Simulation summary

Compound  Space group  Case  Method  Remark  Result
rutile-type TiO2 with 1 Hf substituted for Ti per 8 formula units  -  C2/m phase in a (110) film, misfit strain um = 0%, referred to ideal rutile axes a ≤ b  LDA  not checked against measurements; for one orientation of the dopants  lattice constant a 4.587 Å; lattice constant b 4.587 Å; lattice constant c 2.955 Å; volume per formula unit 31.09 Å³; largest deviation of a cell angle from 90° 0.4 degrees
Hf0.5Zr0.5O2:Pb (9.38 cat%) in the monoclinic P21/c phase with compensating V_O on 4.69% of sites  -  fully relaxed Zr15Hf14Pb3O61 supercell, one special quasi-random structure  PBEsol  not checked against measurements  mean optical permittivity 5.29
gas-phase reaction Al(CH3CH(CH2)CH3)Cl2 → Al(CH3)Cl2 + CH3CHCH2  -  -  r2SCAN+rVV10//PBE0-D3(BJ)  not checked against measurements  reaction enthalpy at 298 K 82.3 kJ/mol
gas-phase reaction TaCl(OiPr)4 → TaCl(OiPr)3 + OiPr  -  -  r2SCAN-D4//PBE0-D3(BJ)  not checked against measurements  bond dissociation enthalpy at 298 K 424.2 kJ/mol
electron-induced heterolysis Mo(O2CH)2 → Mo(O2CH)⁺ + O2CH⁻ in the gas phase  -  -  CCSD(T)//ωB97X-D3(BJ)  not checked against measurements  thermochemical threshold energy at 0 K 8.84 eV
near-interfacial Si DB (back bonds to 2 O and 1 Si) in the SiO2/Si0.75Ge0.25(110) structure with Si0.75Ge0.25 constrained in-plane to the Si lattice  -  1.4 Å into the amorphous SiO2 from interface 1, total charge 0, reaction: Si• + H2O → Si-OH + H  r²SCAN  one path at one site in one model; the released atom ends up bonded, not free; an end point may not be fully relaxed; more than one step, with one saddle converged; not checked against measurements  reverse barrier 1.07 eV
amorphous In-Zn oxide (In:Zn = 1:1)  -  In atom (bonded to 6 O at 2.12 to 2.62 Å), defect-free, quenched sample 3  r2SCAN with semicore states  such values missed their lab check, which had only other elements; a learned potential made the glass  quadrupole coupling C_Q of ¹¹⁵In -246 MHz
thermal ALD of Mo on Mo(110) from Mo(PhEt)2, then HI, then H2  -  doses: 10 Pa for 2 s then 100 Pa for 10 s then 100 Pa for 10 s, with 5 s purges, PhEt: ethylbenzene  a mean-field microkinetic model on optB88-vdW//rev-vdW-DF2 (worse than guessing on published processes)  this model missed its lab check; the model has no sink for the precursor's carbon, so any that stays limits growth; no growth of Mo, with solid MoC favoured; that may be false, as this functional puts deposition too far uphill  net Mo growth per cycle (100 °C) 0.00 atoms/nm²; net Mo growth per cycle (200 °C) 0.00 atoms/nm²
free-standing (100)-cut membrane of rutile-structured TiO2 (P42/mnm) comprising 6 cationic layers  -  (2×2) surface cell of 54 Å², 3 HF adsorbed per side  LDA on r2SCAN+rVV10 geometries  not checked against measurements; sensitive to the arrangement of H  magnitude of the difference between its faces' vacuum levels 0.01 eV
gaseous TaO2(OH)  -  name: hydroxodioxotantalum  ωB97M-V//ωB97X-D3(BJ)  -  change in the cation's energy on relaxing from the neutral's geometry -0.42 eV; change in the anion's energy on relaxing from the neutral's geometry -0.13 eV
decomposition of surface-bound CH3N(CH2)NH2 to surface-bound CH3N(CH)NH2 and hydrogen adatom on W(110)  -  -  RPBE//rev-vdW-DF2  -  activation barrier from the adsorbed reactant 0.49 eV
hydroxylated β-Ga2O3(010), with 5.8 terminal OH and 5.8 bridging OH per nm²  -  reaction O-ZnEt* + H2O → O-Zn(OH)* + C2H6 (co-reactant's ligand exchange; following O-H* + ZnEt2 → O-ZnEt* + C2H6; the grafted Zn is bonded to one O and two OH of the surface), 1.37 nm² cell  r2SCAN+rVV10  -  Bader charge of the reacting Zn atom at the transition state 1.28 e; Bader charge of the reacting C atom at the transition state -0.38 e; Bader charge of the reacting O atom at the transition state -1.22 e; Bader charge of the reacting H atom at the transition state 0.43 e
gaseous (1,5-cyclooctadiene)dimethylplatinum (PtMe2(cod))  -  Pt atom (bonded to 6 C), molecule in isolation  r2SCAN ΔSCF on r2SCAN+rVV10 geometries  its lab check passed, but lacked some of these elements; its calibration, in a metal, may not carry over; less sure for a transition metal in a compound  core-level Pt 4f7/2 binding energy (from the vacuum level, calibrated to one measured line) 78.23 eV
GaN(10-10) (clean surface)  -  Hf atom (in C6H18HfN3; bonded to 3 N, and to 2 N of the surface) of the adsorbed product of the step Hf(NMe2)4 → Hf(NMe2)3* + NMe2*, adsorbed at an areal density of 1.01/nm²  PBEsol ΔSCF on r2SCAN+rVV10 geometries  its lab check passed, but had no case like this; its calibration, in a metal, may not carry over; the product may have lower forms; less sure for a transition metal in a compound  core-level Hf 4f7/2 binding energy (from the vacuum level of the adsorbate-free surface, calibrated to one measured line) 20.97 eV
gaseous IrOF2  -  name: difluorooxoiridium  ωB97X-D3(BJ)  -  harmonic wavenumber (mode 1 of 6 in ascending order) 159 cm-1; harmonic wavenumber (mode 2 of 6 in ascending order) 202 cm-1; harmonic wavenumber (mode 3 of 6 in ascending order) 207 cm-1; harmonic wavenumber (mode 4 of 6 in ascending order) 680 cm-1; harmonic wavenumber (mode 5 of 6 in ascending order) 682 cm-1; harmonic wavenumber (mode 6 of 6 in ascending order) 1098 cm-1
the gas-phase dissociation B(OEt)2⁻ → B(OEt)⁻ (as loosely held pieces) + OEt  -  -  ωB97M-V//ωB97X-D3(BJ)  not checked against measurements; a structure keeps a stray imaginary mode  dissociation energy at 0 K 3.18 eV
Al adatom on free-standing 1H-MoS2 monolayer with a MoS_3 vacancy cut from the upper face, one Mo removed with three of its S neighbours  -  -  rev-vdW-DF2 on r2SCAN+rVV10 geometries  not checked against measurements; the top is a crossing of two electronic states; leaving the opening costs more; this method shows no barrier at that structure  barrier to pass through the sheet from where it lands (from below) -0.04 eV
low quartz (SiO2)  -  Fe_{Si}, charge +1, spin 3/2, about C2 symmetry, nucleus: O with 1 Si at 1.66 Å and 1 Fe at 1.69 Å, 1.69 Å from the atom with the most spin, mean of 2 alike  DD-PBE0 on HSE06 geometries  -  isotropic ¹⁷O hyperfine coupling a -26.2 MHz; axial ¹⁷O hyperfine coupling b (A∥ = a + 2b) 9.12 MHz; quadrupole coupling eQVzz/h of ¹⁷O -4.91 MHz; net spin on the atom (in its Voronoi cell) 0.060 electrons
tetragonal Al3Ti  I4/mmm  free-standing (001) slab, 0.64 nm thick,, D022 structure, 3 atomic layers, both faces Al-terminated, 300 K, current along [110]  r²SCAN  not checked against measurements  ballistic conductance per width (Fermi level shifted by -0.2 eV) 2.95 G₀/nm; ballistic conductance per width (Fermi level shifted by -0.1 eV) 4.08 G₀/nm; ballistic conductance per width (Fermi level shifted by +0.1 eV) 6.33 G₀/nm; ballistic conductance per width (Fermi level shifted by +0.2 eV) 6.09 G₀/nm
H-terminated Si0.5Ge0.5(100)-(2×1) (one H per dimer atom) after addition of 3.3 HCl per nm²  -  recoil ejection of GeH2 from the surface, entire GeH2 fragment knocked perpendicularly away from the surface, initially held by 2 Ge–Ge bonds with its Ge atom 3.37 Å lower than the highest atom, lateral cell area 1.22 nm², 0 K  r²SCAN  Bader's method divides the host's own bonds unreliably  Bader charge of the kicked Ge (before the kick) 0.57 e; mean Bader charge of the Ge bonded to it (before the kick) -0.03 e
aqueous [Ga(C3H2O4)(H2O)4]⁺  -  octahedral, singlet, ligand bound by 2 carboxyl O; ligand, in any protonation state: malonate  B3LYP-D4/C-PCM with no outer waters  -  highest harmonic wavenumber 3796 cm-1
gas-phase reaction Rh(Me-amd)(cod) + H2 → RhH(cod) + HMe-amd  -  Me-amd: N,N'-dimethylacetamidinato, cod: 1,5-cyclooctadiene  transition-state theory on ωB97M(2)//PBE0-D3(BJ)  not checked against measurements; the saddle lies below the separated products; oxidative addition wasn't searched  log10 of the rate per molecule in s⁻¹ under 100 Pa of the co-reactant (200 °C) -6.5; log10 of the rate per molecule in s⁻¹ under 100 Pa of the co-reactant (300 °C) -3.6; log10 of the rate per molecule in s⁻¹ under 100 Pa of the co-reactant (400 °C) -2.5
cubic InP  F-43m  F_{P}, neutral charge state, relaxed off-site F, interstitial-vacancy-like configuration  HSE06 (partly with r2SCAN force constants) + T-matrix and Boltzmann transport  the same calculation in r2SCAN missed its lab check; rough, as an atom is too loosely held to be harmonic  lattice thermal conductivity at 300 K (1e17 defects/cm³) 70.3 W/(m K); lattice thermal conductivity at 300 K (1e18 defects/cm³) 61.6 W/(m K); lattice thermal conductivity at 300 K (1e19 defects/cm³) 38.2 W/(m K); lattice thermal conductivity at 300 K (1e20 defects/cm³) 17.0 W/(m K)
the reaction SiCH3* + H* → CH4* + Si* on Si-terminated tetragonal WSi2(112)  -  -  r2SCAN+rVV10//rev-vdW-DF2  the same calculation in rev-vdW-DF2 missed its lab check  activation barrier from the separately adsorbed reactants 2.53 eV
SiCH3 adsorbed on Si-terminated tetragonal MoSi2(112)  -  -  rev-vdW-DF2  the surface itself rearranges  net Bader charge on the adsorbate 0.07 e; work function change on adsorption (one adsorbate per 1.24 nm²) -0.25 eV; highest harmonic wavenumber of the adsorbate 3037 cm-1
gaseous Si(CF3)2  -  name: bis(trifluoromethyl)silicon  binary-encounter-Bethe (BEB) theory on Hartree-Fock orbitals with an ωB97M-V threshold  not checked against measurements  total electron-impact ionization cross section at 12 eV 0.212 Å²; total electron-impact ionization cross section at 15 eV 0.666 Å²; total electron-impact ionization cross section at 20 eV 1.63 Å²; total electron-impact ionization cross section at 30 eV 4.74 Å²; total electron-impact ionization cross section at 50 eV 8.45 Å²; total electron-impact ionization cross section at 70 eV 10.1 Å²
reaction of HCl with In(OH)2(H2O)–OIn(OH)2(H2O) (model compound for In2O3) that cleaves the In–O linkage in aqueous solution  -  3 additional explicit water molecules, 1 M pre-associated etchant, alternative to the lowest pathway found, incoming group binds to the metal first  r2SCAN-D4/SMD//B3LYP-D4  this method missed its lab check; the metal has fewer neighbors than in many solids, so may react far more easily than its film; the metal may hold too few waters; ωB97M-V's barriers on metals are below measured ones; forms with a further bridge, which can be much lower, were left out  Gibbs energy barrier at 25 °C (largest rise from the reactants or any minimum reached first) 39.3 kJ/mol
Cu(111) (clean surface)  -  reaction SiH3(NiPr2) → SiH2(NiPr2)* + H* (SiH3(NiPr2) = (diisopropylamino)silane), in-plane cell area 0.88 nm², pressure of the gas 10 Pa  transition-state theory on r2SCAN+rVV10  this method missed its lab check on sticking probabilities; no saddle was found  log10 of the reaction probability per collision (250 °C) 0.0
Nb(110) + 0.8 F nm⁻² (terrace)  -  etch step *Nb + *F → NbF(g) (the Nb is an adatom, and takes F from the terrace), 1.23 nm² supercell  RPBE//r2SCAN+rVV10  not checked against measurements; its electronic state is in doubt  reaction energy (to the adsorbed products, before desorption) 0.43 eV
rutile TiO2 with 1 Mg_Ti and 1 V_O per 8-f.u. cell  -  most stable configuration found, (001)-oriented film, -2% in-plane biaxial strain, Cm symmetry, axes of the ideal rutile cell, a ≤ b, monodomain, fixed strain, 0 K  r2SCAN+rVV10 with PBEsol's Born charges and ε∞  this method missed its lab check; the cell is polar, so this may be a frozen ferroelectric's response; r2SCAN+rVV10 missed a lab check of how strain shifts anatase's soft mode; undoped rutile TiO2 comes out much too soft  polarization induced by 1 MV/cm (normal to the film, in the softer sense) 7.15 μC/cm²; energy density stored at 1 MV/cm (normal to the film, in the softer sense) 3.48 J/cm³
Ge–O bond-breaking reaction of Ge(OH)3-OGe(OH)3 (GeO2 cluster model) in water with NH2OH as the O-nucleophile  -  3 additional explicit water molecules, 1 M etchant, associative pathway, not the lowest path found  PBE0-D3(BJ)/SMD//B3LYP-D4  this method missed its lab check  Gibbs energy barrier at 25 °C (largest rise from the reactants or any minimum reached first) 52.5 kJ/mol
gas-phase ligand-exchange TS for TiF4 + SiH(CH3)3 → TiHF3 + SiF(CH3)3  -  reaction path with 2S+1 = 1  ωB97X-D3(BJ)  -  Ti-F distance (breaking bond) 1.96 Å; Ti-F Mayer bond order (breaking bond) 0.46; Si-H distance (breaking bond) 1.73 Å; Si-H Mayer bond order (breaking bond) 0.38; Ti-H distance (forming bond) 1.76 Å; Ti-H Mayer bond order (forming bond) 0.57